DFT results

crystal  system  theory  remark  smallest principal component of the static permittivity tensor  middle eigenvalue of ε_static  maximum static dielectric eigenvalue ε_max
SrTiO3 (perovskite, 4 f.u. cell, 1 Hf in place of Ti)  (111) film at +2% biaxial strain, space group P1, pseudocubic axes a ≤ b ≤ c, single domain at 0 K and fixed strain  r2SCAN+rVV10 with PBEsol's Born charges and ε∞  this method missed its lab check; for one orientation of the dopants; the cell is polar, so this may be a frozen ferroelectric's response; omits the quantum motion that keeps real SrTiO3 non-polar  42.0  64.7  77.0
perovskite-structured BaTiO3 with 1 vacancy on the Ba sublattice and 1 on the O sublattice per 8 f.u.  clamped single-domain crystal at 0 K, lowest-energy atomic arrangement found, optimized at zero stress, space group Cm, referred to pseudocubic axes a ≤ b ≤ c  GGA-PBEsol  the same calculation in r2SCAN+rVV10 missed its lab check; the cell is polar, so this may be a frozen ferroelectric's response  23.4  77.1  102
Al-doped, O-deficient anatase TiO2 (4 Al_Ti + 2 V_O in 8 f.u.)  lowest-energy configuration in the search, zero-stress geometry, symmetry P1, a ≤ b along the parent anatase axes, single-domain crystal at constant strain, 0 K  GGA-PBEsol  the same calculation in r2SCAN+rVV10 missed its lab check; the anatase cell is probably only metastable; the anatase cell is partly reconstructed  10.8  16.3  18.7
rutile TiO2 with 1 Ge for Ti in 8 formula units  (001) film at +2% biaxial strain, space group C2/m, the ideal rutile cell's axes a ≤ b, single domain at 0 K and fixed strain  DFT-LDA  the same calculation in r2SCAN+rVV10 missed its lab check; functionals disagree on whether it's polar; undoped rutile TiO2 comes out much too soft  85.1  205  370
(K, Ta) co-doped Ruddlesden-Popper Sr2TiO4 (2 K on Sr sites and 2 Ta on Ti sites per 4 formula units)  lowest arrangement found, stress-free, space group P4mm, the ideal Ruddlesden-Popper cell's axes a ≤ b, single domain at 0 K and fixed strain  DFT-LDA  the same calculation in r2SCAN+rVV10 missed its lab check; a very soft mode makes the permittivity uncertain along one axis; functionals disagree on whether it's polar; the cell is polar, so this may be a frozen ferroelectric's response; its symmetry isn't settled  13.7  314  314
rutile TiO2 with 2 Al for Ti and 1 O vacancy in 16 formula units  lowest arrangement found, (101) film strained 50% of the way to the lattice of SnO2, space group P1, the ideal rutile cell's axes, single domain at 0 K and fixed strain  DFT-LDA  the same calculation in r2SCAN+rVV10 missed its lab check; the rutile cell can't hold a distortion that may lower it; for one orientation of the dopants; the cell is polar, so this may be a frozen ferroelectric's response; undoped rutile TiO2 comes out much too soft  75.6  81.4  162
perovskite-type SrTiO3  (110) film at -2% biaxial strain, space group Imma, pseudocubic axes a ≤ b, single domain at 0 K and fixed strain  DFT-LDA  the same calculation in r2SCAN+rVV10 missed its lab check; functionals disagree over twofold along one direction; functionals disagree on whether it's polar; omits the quantum motion that keeps real SrTiO3 non-polar  101  420  431
perovskite-type SrZrO3  (111) film at 0% biaxial strain, space group Pnma, pseudocubic axes a ≤ b ≤ c, single domain at 0 K and fixed strain  r2SCAN+rVV10 with PBEsol's Born charges and ε∞  not checked against measurements  32.0  35.6  35.9
rutile TiO2 with 1 Ti replaced by Si in a supercell of 8 formula units  stress-free, space group C2/m, the ideal rutile cell's axes a ≤ b, single domain at 0 K and fixed strain  DFT-LDA  the same calculation in r2SCAN+rVV10 missed its lab check; undoped rutile TiO2 comes out much too soft  77.3  83.6  123
rutile-structured TiO2 with Al-for-Ti and F-for-O substitutions (1 and 1, respectively, per 8-f.u. supercell)  minimum-energy arrangement among those tried, cell and ions relaxed to zero stress, Cm, a ≤ b along the undistorted rutile axes, single-domain state, fixed cell, 0 K  r2SCAN+rVV10 with PBEsol's Born charges and ε∞  this method missed its lab check; undoped rutile TiO2 comes out much too soft  71.0  79.6  121
perovskite-phase CaTiO3 with 1 magnesium and 2 tantalum co-substituted for titanium in every 8 formula units  lowest-energy configuration found, zero stress, space group P1, pseudocubic axes a ≤ b ≤ c, single-domain response at 0 K and constant strain  GGA-PBEsol  the same calculation in r2SCAN+rVV10 missed its lab check; the cell is polar, so this may be a frozen ferroelectric's response; r2SCAN+rVV10 overestimates undoped CaTiO3's permittivity  58.7  132  166
anatase cell of 8 TiO2 units with 1 Nd and 1 Ta occupying Ti positions  lowest-energy configuration in the search, zero-stress geometry, symmetry P1, a ≤ b along the parent anatase axes, single-domain crystal at constant strain, 0 K  DFT-LDA  the same calculation in r2SCAN+rVV10 missed its lab check; the cell is polar, so this may be a frozen ferroelectric's response  23.1  41.2  71.5